{"formula": "gas-phase allyl/hydride exchange Ni(C3H5)Cp + GeH4 → Ni(H)Cp + GeH3CH2CHCH2", "xc": "r²SCAN-D4//ωB97X-D3(BJ)", "remark": "not checked against measurements", "molar reaction enthalpy Δ_rH at T = 298 K [kJ mol⁻¹]": 152.7}
{"formula": "H_Mo defect 1.2 Å beneath the Si-terminated hexagonal MoSi2(10-11) surface", "case": "H displaced to one side of the vacant site, energy includes forming the vacancy", "xc": "rev-vdW-DF2", "remark": "this method missed its lab check on pure metals; metastable, as the impurity lies lower away from the site", "substitution energy of H for Mo, H from gaseous ½ H2, Mo returned to solid Mo [eV]": 2.26, "impurity segregation energy, E(this site) − E(same site type 4.6 Å deep) [eV]": -1.17}
{"formula": "a-Ga-Zn-O (cation ratio Ga:Zn = 5:1)", "case": "Ga atom (bonded to 4 O; 3.76 Å from the defect) at an O vacancy with two H 2.7 and 4.2 Å away (charge +2; as one H on metal and a hydroxyl; the missing O was bonded to 3 Ga; the metals nearest to the vacant site are Ga at 2.0 Å, Ga at 2.1 Å, Ga at 2.4 Å, Ga at 2.8 Å and Ga at 3.4 Å)", "xc": "r2SCAN", "remark": "not checked against measurements; a learned potential made the glass; without the cell's charged background, about 0.2 eV higher per unit of positive charge; with the core hole its sign may differ", "initial-state chemical shift of the Ga 1s binding energy from its mean in the defect-free film [eV]": 0.07, "initial-state Ga 1s core-level shift (CLS) from the same atom's binding energy in the pristine structure [eV]": 0.27}
{"formula": "atomic H adsorbed on Si-terminated PtSi(011) (axes b < a < c) precovered with 7.6 F per nm²", "case": "1.58 nm² cell", "xc": "r²SCAN+rVV10//rev-vdW-DF2", "remark": "the same calculation in rev-vdW-DF2 missed its lab check on clean surfaces; the surface itself rearranges; the layer rearranges into a lower form than its reference; an adsorbed state may be short-lived; the layer has a lower arrangement that the search missed; may include a further rebuilding of the surface", "formation energy with H2(g) as the reference state [eV]": -0.07, "E_ads − E_ads(clean surface), positive if weaker [eV]": 0.74}
{"formula": "W(110)-(2×1)-O (θ = 1/2, 3-fold hollow sites)", "case": "surface W atom (bonded to O and 10 W, and to Si of the adsorbate; 1.1 Å below the adsorbate-free surface's top heavy atom) beside the adsorbed product of the step SiH3(NiPr2) → SiH3* + NiPr2*, areal coverage of 0.88 per square nanometer", "xc": "r²SCAN on r²SCAN+rVV10 geometries", "remark": "the product may have lower forms", "net Bader charge of the tungsten atom in the ground state [e]": 0.36, "q_Bader(W) with the core hole (hole charge included) [e]": -0.24}
{"formula": "CuAl2 (copper dialuminide)", "sg": "I4/mcm", "case": "unsupported (100) film with a thickness of 1.1 nm, made, 11 atomic layers, Al termination on both faces, as-cut d_12 = 1.09 Å to the subsurface Al layer, ordered N overlayer on the top face, coverage 3.5 atoms nm⁻², T = 300 K, I ∥ [010]", "xc": "RPBE on rescaled r²SCAN geometries", "remark": "not checked against measurements; partly reconstructed from the ideal cut", "ballistic conductance divided by width (G_b/W) [G₀/nm]": 8.72, "ballistic conductance per unit area [×10¹⁵ S/m²]": 0.603, "ballistic conductance per unit area relative to bulk": 0.639, "conductivity normalised by its bulk value at the same constant τ": 0.334, "ballistic conductance relative to the clean film along the same crystal direction": 0.684}
{"formula": "Ru(C2H5)Cp(CO)2* → Ru(C2H4)Cp(CO)2* + H* on Ru(10-15) with 4.1 co-adsorbed C2H5 per nm²", "case": "periodic surface cell of 1.69 square nanometres", "xc": "rev-vdW-DF2", "C-H bond length in the transition state (breaking bond) [Å]": 1.53, "transition-state imaginary-mode wavenumber with immobile slab atoms, sign dropped [cm-1]": 814, "net Bader charge of the adsorbate at the transition state [e]": -1.05, "change in forward activation energy on including zero-point energy [eV]": -0.10}
{"formula": "alpha-molybdenum ditelluride", "case": "interstitial Au atom (Au_i)", "xc": "DD-RSH-CAM", "remark": "a lower state may be missing; this method missed its lab check", "highest stable charge q [e]": 1, "lowest stable charge state q [e]": -1}
{"formula": "WF6 adsorbed on GaAs(100)-(2×2), ending in As-S pairs", "case": "coverage 0.78 per nm², intact", "xc": "r²SCAN+rVV10", "remark": "not checked against measurements; the gap nearly closes, so it's sensitive to the cell and method", "adsorption energy (negative if bound) [eV]": -0.44}
{"formula": "reaction 5 Mo(CO)6(g) + 3 SiCl4(g) + 6 H2(g) -> Mo5Si3(s) + 30 CO(g) + 12 HCl(g), per formula unit of Mo5Si3", "xc": "r²SCAN+rVV10//rev-vdW-DF2", "remark": "this method missed its lab check, putting depositions too far uphill", "reaction energy (electronic) [eV]": 32.43, "reaction Gibbs energy at 200 °C with all gaseous species at partial pressures of 1 bar [eV]": 11.29, "reaction Gibbs energy at 300 °C with all gaseous species at partial pressures of 1 bar [eV]": 7.22, "reaction Gibbs energy at 400 °C with all gaseous species at partial pressures of 1 bar [eV]": 3.22}
{"formula": "zircon-type hafnium silicate", "case": "vanadium replacing Hf, overall spin moment 2 μB when the defect charge is -1, 3 μB when it is -2", "xc": "r2SCAN", "ΔQ (-1/-2) [amu^½ Å]": 2.41, "largest shift in atomic position between the relaxed -1 and -2 charge states [Å]": 0.28}
{"formula": "rhombohedral perovskite lanthanum aluminate", "case": "Ni replacing Al (Ni_Al), overall spin moment 0 μB when the defect charge is +1, 1 μB when it is 0", "xc": "HISS", "remark": "such barriers missed their lab check, and real ones can be far lower", "nonradiative electron capture barrier in the Marcus approximation, charge state +1 before capture [eV]": 2.32, "classical hole-capture energy barrier from the crossing of the configuration-coordinate curves, initial charge 0 [eV]": 0.01, "Marcus barrier for valence-band hole capture by the 0 charge state [eV]": 0.01}
{"formula": "bixbyite In2O3", "sg": "Ia-3", "case": "Sn on In's site next to a vacancy of In, on the In site with 6 O neighbours at a mean 2.18 Å and the In site with 6 O neighbours at a mean 2.19 Å, net spin 1 μB at charge +1 and 0 μB at charge 0", "xc": "HSE06", "remark": "one charge is never the lowest (negative U)", "ΔQ (+1/0) [amu^½ Å]": 3.46, "largest shift in atomic position between the relaxed +1 and 0 charge states [Å]": 0.13}
{"formula": "amorphous In-Ga-Zn oxide (In:Ga:Zn = 1:3:6)", "case": "Zn atom (neighbours O at 1.93, 2.01 and 2.04 Å; H at 1.64 Å; nearest metal Zn at 2.92 Å; 1.64 Å from the defect) at an O vacancy holding two H (charge +2; as one H on metal and a hydroxyl; the missing O was bonded to 4 Zn; nearest metals Zn at 1.8 Å, Zn at 2.1 Å, Zn at 2.7 Å, Zn at 2.9 Å and Ga at 3.5 Å)", "xc": "r2SCAN", "remark": "such values missed their lab check; a learned potential made the glass", "⁶⁷Zn quadrupolar coupling constant C_Q [MHz]": -15.6, "electric-field-gradient (EFG) asymmetry η": 0.38}
{"formula": "amorphous Ga-Zn oxide (Ga:Zn = 1:5)", "case": "O atom (bonded to 1 Ga and 3 Zn; 2.49 Å from the defect) (the higher in coupling of 2 such) at an O vacancy holding one H (charge +1; as H on metal; the missing O was bonded to 5 Zn; nearest metals Zn at 1.9 Å, Zn at 2.3 Å, Zn at 2.3 Å, Zn at 2.4 Å and Zn at 2.7 Å)", "xc": "r2SCAN", "remark": "such values missed their lab check; a learned potential made the glass", "¹⁷O quadrupole coupling constant (C_Q) [MHz]": -3.05, "electric-field-gradient (EFG) asymmetry η": 0.20}
{"formula": "bare rutile GeO2(110)", "case": "ordered monolayer of the amine C4H11N (R-NH2 → RNH2*, R = butyl), 3.74 molecules per nm², 2 per cell", "xc": "rev-vdW-DF2", "remark": "not checked against measurements; sensitive to the slab's thickness", "ΔE_rxn per molecule (vs uncoated surface + gas, negative if favourable) [eV]": -1.80, "area-normalized reaction energy with respect to the uncoated substrate and the vapor (negative values favorable) [eV/nm²]": -6.7}